Q: What does DD-PBE0 give for a-In-La-O with an In:La atomic ratio of 5:1 (remark: a learned potential made the glass; not checked against measurements)?
A: The high-frequency dielectric constant is 4.08.